Calculated properties

a learned potential run on a-Ge32S45.6Te22.4 finished: mass per unit volume = 3.585 g/cm^3, number of atoms per unit volume = 32.48 atoms/nm³, average coordination number Z = 2.664
r2SCAN run on amorphous Hf69Sc31 oxide (remark: a learned potential made the glass) finished: dielectric constant κ (static) = 20.6
r²SCAN with HSE06's shift run on a-Hf0.68Ti0.22Sc0.1O1.95 (remark: a learned potential made the glass) finished: calculated Tauc gap = 4.32 eV, n (λ = 633 nm) = 2.178
r2SCAN run on a-As19Ge27Te54 (remark: a learned potential made the glass) finished: dielectric constant κ (static) = 22.4